{"formula": "PdAg2Sn", "sg": "Fm-3m, #225", "xc": "DFT (PBEsol)", "calculated bandgap energy [eV]": 0.00}
{"formula": "Eu2Ir3Zn10", "sg": "P4/mbm, #127", "xc": "PBE+U", "ΔHf [eV atom⁻¹]": -0.24}
{"formula": "CuScW2O8", "sg": "C2/c", "xc": "DFT (PBEsol)", "average Sc-site bond length (6 nearest neighbors) [Å]": 2.100}
{"formula": "Ge3Sn", "sg": "P63mc, #186", "xc": "DFT (PBEsol)", "frequency of the lowest Γ-point optical mode (negative values denote imaginary frequencies) [1/cm]": 36.83}
{"formula": "Rb2MnSe2", "sg": "Ibam", "case": "+2.4% biaxial strain in the (100) plane, other dimensions held", "xc": "DFT (PBE)", "magnetic moment [μB per atom]": 1.00}
{"formula": "monostrontium ruthenate", "sg": "I4/mcm, #140", "case": "-2.4% equibiaxial strain in (001)", "xc": "DFT (PBE)", "cell parameter a [Å]": 5.428, "c lattice constant [Å]": 8.213, "ρ [g/cm3]": 6.497, "mean nearest-neighbor separation [Å]": 2.098, "minimum distance from O to its nearest neighbors [Å]": 1.964, "longest O–X distance (X = first-shell neighbor) [Å]": 2.053, "measured": "unstrained SrRuO3 (orthorhombic perovskite, Pnma): density = 6518 kg/m³"}
{"formula": "WMo2GeSi5", "sg": "Cm, #8", "xc": "DFT (PBEsol)", "electronic density of states near the Fermi level (within about 0.2 eV) [states/eV per atom]": 0.095}
{"formula": "Zr4Co7Ge6", "sg": "Im-3m, #229", "xc": "DFT (PBE)", "cell parameter a [Å]": 7.881, "ρ [g/cm3]": 8.230, "mean nearest-neighbor separation [Å]": 2.521, "minimum distance from Co to its nearest neighbors [Å]": 2.433, "longest Co–X distance (X = first-shell neighbor) [Å]": 2.513}
{"formula": "MgCdTi4O8", "sg": "F-43m, #216", "case": "constrained to the MgNiTi4O8 lattice", "xc": "DFT (PBE)", "magnetic moment [μB per atom]": 0.13}
{"formula": "Ag2PbSnS4", "sg": "C2/m, #12", "xc": "PET-OMat-S (machine-learned potential)", "bulk modulus K [GPa]": 59}
{"formula": "Sc5In2N7", "sg": "R-3m", "xc": "DFT (PBE)", "volume [Å3/atom]": 12.0}
{"formula": "GeSi2", "sg": "Cm, #8", "xc": "HSE06@PBE", "calculated lowest direct bandgap [eV]": 1.006}